Formula  Space group  Case  Functional  Remark  Result
C1 Ti1  Fm-3m  Ge solute, rich limits from the elemental reference phases or the onset of spontaneous vacancy formation, neglecting secondary compound phases  optB86b-vdW on r²SCAN geometries  not checked against measurements  equilibrium activation energy of diffusion as an interstitial, from its most stable site (Ti-rich) 7.25 eV; equilibrium activation energy of diffusion as an interstitial, from its most stable site (C-rich) 6.39 eV
Nb2N  P-31m  dissolved Be, rich limits set by the pure elements or spontaneous vacancies, ignoring other compounds  optB86b-vdW on r²SCAN geometries  not checked against measurements  equilibrium activation energy of diffusion as an interstitial, from its most stable site (Nb-rich) 2.92 eV; equilibrium activation energy of diffusion as an interstitial, from its most stable site (N-rich) 3.14 eV